Calculated properties

Compound; Symmetry; Theory; Result
Pb2NiPuO8; Cmmm, No. 65; r²SCAN+U; "E_hull 63 meV per atom; crystallographic density Dx 8.69 g/cm3; formation energy with SOC -1.601 eV/atom"
Pt5SnSi; P4/mmm, No. 123; r2SCAN meta-GGA; "absorptive part of the interband relative permittivity at 0.5 eV 14; absorptive part of the interband relative permittivity at 0.75 eV 18; absorptive part of the interband relative permittivity at 1 eV 22; absorptive part of the interband relative permittivity at 1.25 eV 63; absorptive part of the interband relative permittivity at 1.5 eV 56; absorptive part of the interband relative permittivity at 2 eV 28"
Mg3Pd4Ga2; P-3m1, No. 164; r2SCAN meta-GGA; V/N 15.4 Å³/atom
FrTlCl3; Fm-3m, No. 225; r²SCAN+rVV10; V/N 34.0 Å³/atom
Cu2P3O10; P21/m, No. 11; r2SCAN meta-GGA; "magnetisation μ0M 0.21 T; spin polarization of the density of states at the Fermi level -100 %"
Sc6PdTe2; P-62m, No. 189; r2SCAN meta-GGA; "average Sc Bader charge 1.19 e; average Pd Bader charge -3.24 e; average Te Bader charge -1.95 e"
Mg8Au2Sn; Cm, No. 8; r2SCAN meta-GGA; ρλ figure of merit along the worst transport axis 20.4 ×10⁻¹⁶ Ω m²
LaOSe; Cmce, No. 64; r2SCAN meta-GGA; "C44 66.0 GPa; C55 30.1 GPa; C66 29.3 GPa"
PtAg2Au2; P-1, No. 2; r2SCAN meta-GGA; ρλ figure of merit along the worst transport axis 16.6 ×10⁻¹⁶ Ω m²
HfZn3; Cmcm, No. 63; r2SCAN meta-GGA; V/N 15.7 Å³/atom
CrPd6Pt2; P-1, No. 2; r2SCAN meta-GGA; net spin moment 0.00 μB per atom
Ba2PoO; P4/nmm, No. 129; r²SCAN+rVV10 shifted to the HSE06 gap; "refractive index in the long-wavelength limit 2.31; ε∞ 5.34; index of refraction n for 589 nm light 2.49; birefringence Δn at long wavelengths 0.076; birefringence value (Δn) at λ = 589 nm 0.137; photon energy hν at the 1 per micron onset of direct absorption 2.60 eV"
ZrFe10Si2; Immm, No. 71; r2SCAN meta-GGA; "plasma frequency 3.37 eV; RMS Fermi velocity 3.19 ×10⁵ m/s; resistivity–mean free path product (ρλ) 15.9 ×10⁻¹⁶ Ω m²; smallest intraband plasma frequency 3.09 eV; maximum plasma frequency 3.53 eV; resistivity–mean free path product along the best axis 14.5 ×10⁻¹⁶ Ω m²"
TlSnBr2F; P21/m; r²SCAN+rVV10; "mean Bader atomic volume of thallium 29.4 Å^3; mean Bader atomic volume of tin 22.2 Å^3; mean Bader atomic volume of bromine 35.0 Å^3; mean Bader atomic volume of fluorine 15.1 Å^3"
EuYb2SbI3; P4/mmm, No. 123; r²SCAN+rVV10; "minimum Eu–I interatomic distance 3.16 Å; minimum Yb–I interatomic distance 3.16 Å; minimum Yb–Sb interatomic distance 3.16 Å"
BaLa5Bi6; C2/m; r²SCAN+rVV10; "C44 36.5 GPa; C55 36.1 GPa; C66 24.3 GPa; C15 -17.1 GPa; C25 17.6 GPa; C35 0.0 GPa"